Task: estimate the SevenNet-0 (machine-learned potential) result for tetragonal BaAgPTe4 in I-4, tetragonal (remark: doubtful: it relaxed to a cell whose proportions differ from the given one's by over 8%).
Answer: formation energy from the elements -0.5 eV atom⁻¹